Formula; Symmetry; System; Theory; Cell parameter a [Å]; Lattice parameter c [Å]; Density [g/cm³]; Mean nearest-neighbour (NN) spacing [Å]; Shortest Cu–neighbor distance in the first coordination shell [Å]; Distance from copper to the furthest atom in its first coordination sphere [Å]
MnPtCu2; I4/mmm; +4.5% uniaxial strain along [110]; DFT-r2SCAN; 3.827; 7.333; 11.67; 2.648; 2.648; 2.763